formula & space group & case & theory & remark & result & experimental value \\
\hline
Al$_{6}$In$_{2}$P$_{5}$As$_{3}$ & No. 156 & neutral point defect v$_{\mathrm{In}}$ (next to 4 P), 64-atom supercell & MS1 & doubtful & net spin magnetisation per cell 1.069 Bohr magnetons & - \\
RhMg$_{2}$Ca & No. 63 & neutral point defect Rh$_{\mathrm{Mg}}$, 32-atom supercell & PBEsol & - & electronic density of states near the Fermi level (within about 0.4 eV) 0.553 states/eV per atom & - \\
B$_{5}$N$_{2}$P$_{2}$As & No. 119 & point defect Si$_{\mathrm{B}}$ (next to 2 N), sublattice concentration 1/25 & r2SCAN & - & substitution energy E$_{sub}$ 1.51 eV & - \\
AgCs$_{2}$Cl$_{3}$ & No. 62 & neutral point defect H$_{\mathrm{i}}$, 48-atom supercell & HSE06 & - & theoretical max. energy gap near E$_{F}$ 1.763 eV; theoretical energy separation between the highest filled and lowest empty states 1.763 eV; net spin magnetisation per cell 1 Bohr magnetons; largest local magnetic moment (spin contribution) 0.264 Bohr magnetons & - \\
Fe & P6/mmm & (10-10) surface, 7.8 Å film & PBEsol & doubtful & work function Φ 4.33 eV & Fe (β, Im-3m): work function = 4.62 eV (flagged relatively uncertain, photoemission) \\
PtCu6Zn & P4/mmm & neutral Pt vacancy, 32-atom cell, from the pure elements & r²SCAN+D3(BJ)-ATM+SOC & doubtful: it includes the strain energy of another functional's geometry & defect formation enthalpy ΔH$_{f}$ 2.19 eV & - \\
Y$_{5}$Si$_{3}$ & No. 193 & point defect Ti$_{\mathrm{Y}}$ (15-fold site), sublattice concentration 1/20 & PBEsol & - & substitution energy E$_{sub}$ 1.16 eV & - \\
Mo$_{2}$TlO$_{2}$Cl$_{7}$ & No. 2 & neutral point defect Mo$_{\mathrm{i}}$, 24-atom supercell & TM & - & net spin magnetisation per cell 4 Bohr magnetons; largest local magnetic moment (spin contribution) 1.735 Bohr magnetons & - \\
CoIr$_{2}$Sc$_{3}$(010) slab & No. 65 & 13.4 Å thick & HSE06 & doubtful: it includes the strain energy of another functional's geometry & surface energy σ 1.97 J m-2 & - \\
YSr$_{4}$Te$_{5}$(110) slab & No. 87 & 14.5 Å thick & PBEsol & - & surface energy σ 0.52 J m-2 & - \\
magnesium sesquicarbide & No. 12 & - & mBEEF & - & theoretical smallest valence-to-conduction band gap at the same k-point 2.587 eV & - \\
Pt$_{2}$Ti$_{2}$SSe$_{7}$ & No. 156 & point defect Sb$_{\mathrm{Se}}$ (site 6 of 7), sublattice concentration 1/21 & r²SCAN+SOC & doubtful: it includes the strain energy of another functional's geometry & substitution energy E$_{sub}$ 1.93 eV & - \\
ZrYGe(001) slab & No. 139 & 7.9 Å thick & vdW-DF3-opt1 & doubtful: it includes the strain energy of another functional's geometry & surface energy σ 1.04 J m-2 & - \\
Rb2VCl4Br2 & I4/mmm & (101) surface, 11.5 Å film & HSE06 & - & magnetization M 0.11 Bohr magnetons per atom & - \\
CoIr$_{2}$(100) slab & No. 12 & 18.6 Å thick & PBEsol & - & theoretical E$_{gap}$ 0.00 eV & - \\
Ag2CuAsS4 & I-4 & Hg substituting for Ag (site 1 of 2), 1 in 8 & r²SCAN+rVV10 & - & substitution energy E$_{sub}$ 0.75 eV & - \\